DFT results

At the DFT-HSE06 level, the (001) surface of BaMn2O3 [Immm] (ending in Mn over O, from the bulk band edges) shows a conduction band minimum below the vacuum level of 1.51 eV.
At the DFT-HSE06 level, a (101̄) slab of monoclinic Na₃YBr₆ [#14] (Br termination above Br, from the bulk band edges) shows a conduction band minimum below the vacuum level of 2.53 eV.
At the r2SCAN+rVV10 level, a (110) slab of orthorhombic CsCuBr₃ [#20] (Cs termination above Br, from the bulk band edges) shows a conduction band minimum below the vacuum level of 4.88 eV.
According to r2SCAN+rVV10, a (101) slab of tetragonal Ag₂ScGaSe₄ [#82] (Ag termination above Se, from the bulk band edges) has a conduction band minimum below the vacuum level of 4.36 eV.
At the r2SCAN+U level, the (010) surface of Gd4Mo4O11 [Pbam] (ending in Gd over Gd and 4 O, from the bulk band edges) shows a conduction band minimum below the vacuum level of 0.53 eV.
At the r2SCAN+rVV10 level, a (001) slab of tetragonal ordered Hg₀.₂₅Cd₀.₇₅Te [#121] (half a plane of Cd termination above 2 Te, from the bulk band edges) shows a conduction band minimum below the vacuum level of 4.44 eV.
At the DFT-r2SCAN level, a (100) slab of orthorhombic BaAl₄O₇ [#31] (BaO termination above Al, from the bulk band edges) shows a conduction band minimum below the vacuum level of 0.77 eV.
According to DFT-r2SCAN, a (112̄0) slab of rhombohedral MgZrO₃ [#161] (half a plane of O termination above O, half a plane of O and Mg₂Zr₂, from the bulk band edges) has a conduction band minimum below the vacuum level of 2.11 eV.
At the DFT-r2SCAN level, a (011) slab of orthorhombic SrRh₂O₄ [#59] (half a plane of O termination above Sr, 2 O and 4 Rh, from the bulk band edges) shows a conduction band minimum below the vacuum level of 2.41 eV.
At the DFT-HSE06 level, a (101̄2) slab of hexagonal perovskite Ba₃Cr₂WO₉ (half a plane of Ba termination above BaO₂, from the bulk band edges) shows a conduction band minimum below the vacuum level of 0.94 eV.
According to DFT-r2SCAN, a (101̄4) slab of rhombohedral ordered Cd₀.₅Zn₀.₅Se₀.₅S₀.₅ [#160] (Cd termination above S, from the bulk band edges) has a conduction band minimum below the vacuum level of 3.84 eV.
At the r2SCAN+U level, a (110) slab of groatite (NaCaMn₂(HPO₄)₂(PO₄)) (O termination above O and MnH₂O, from the bulk band edges) shows a conduction band minimum below the vacuum level of 2.10 eV.
According to DFT-HSE06, a (011) slab of orthorhombic NiMoO₄ [#63] (3 O termination above O, from the bulk band edges) has a conduction band minimum below the vacuum level of 4.23 eV.
At the DFT-HSE06 level, a (201̄) slab of monoclinic Ge₃As₂P [#12] (P termination above 2 As, from the bulk band edges) shows a conduction band minimum below the vacuum level of 3.94 eV.
According to r2SCAN+U, a (010) slab of monoclinic Rb₂NaMnO₄ [#11] (O termination above Rb₂NaMnO₂, from the bulk band edges) has a conduction band minimum below the vacuum level of 2.60 eV.
At the DFT-HSE06 level, a (001) slab of triclinic NaLiCO₃ [#1] (Na termination above Na and O, from the bulk band edges) shows a conduction band minimum below the vacuum level of -0.90 eV.
According to DFT-r2SCAN, a (101̄0) slab of trigonal BaBi₂O₆ [#162] (half a plane of BaO₂ termination above Bi, from the bulk band edges) has a conduction band minimum below the vacuum level of 4.85 eV.
At the DFT-r2SCAN level, a (101̄0) slab of hexagonal Ba₄Nb₂O₉ [#176] (2 Ba (out of Ba₂Nb₂) termination above 2 O, O, O, 2 Nb (out of Ba₂Nb₂) and 2 O, from the bulk band edges) shows a conduction band minimum below the vacuum level of -0.07 eV.
At the DFT-HSE06 level, a (100) slab of double perovskite CaFeTi₂O₆ (Ca₂Fe₂O₄ termination above 3 O, from the bulk band edges) shows a conduction band minimum below the vacuum level of 1.99 eV.
According to DFT-r2SCAN, a (110) slab of tetragonal ordered BeGe₀.₅Si₀.₅N₂ [#82] (BeSiN₂ termination above BeGeN₂, from the bulk band edges) has a conduction band minimum below the vacuum level of 2.89 eV.
According to DFT-HSE06, a (001) slab of tetragonal ordered Mg₀.₅Cd₀.₅SiAs₂ [#82] (half a plane of As termination above CdSi, from the bulk band edges) has a conduction band minimum below the vacuum level of 3.82 eV.
At the DFT-HSE06 level, a (010) slab of beta-K2SO4-type Cs₂ZnCl₄ (half a plane of Cl termination above Cs₂ZnCl₂ and 2 Cl, from the bulk band edges) shows a conduction band minimum below the vacuum level of 1.70 eV.
At the DFT-HSE06 level, a (001) slab of tetragonal CsAuI₃ perovskite (half a plane of Cs termination above I, from the bulk band edges) shows a conduction band minimum below the vacuum level of 4.26 eV.
At the DFT-r2SCAN level, a (101̄0) slab of hexagonal CaGa₂As₂ [#194] (Ga (out of GaAs) termination above As (out of GaAs) and Ca, from the bulk band edges) shows a conduction band minimum below the vacuum level of 2.66 eV.